Simulation summary

| compound | symmetry | system | theory | valence band maximum below the vacuum level [eV] |
|---|---|---|---|---|
| Pb2GeBr6 | P-31m | 2D sheet, 2-layer | r²SCAN+rVV10 | 6.75 |